Si(110), with one H on each top Si atom, etch step (*Si)(*SiH)2SiH + H2O(g) + H2O(g) → (*Si)(*SiH)SiH(OH) + *SiH2 + H2O(g) (H2O breaking the Si-Si chain bond, with a second H2O as the proton's relay), 1.25 nm² cell | transition-state theory on r²SCAN+rVV10 (remark: this method missed its lab check on barriers; a lower path may exist) | log10 of the rate constant in s⁻¹ for passage from the adsorbed state through the TS at 25 °C: -21.4 | log10 of the rate constant in s⁻¹ for passage from the adsorbed state through the TS at 250 °C: -8.5 | log10 of the rate constant in s⁻¹ for passage from the adsorbed state through the TS at 600 °C: -1.7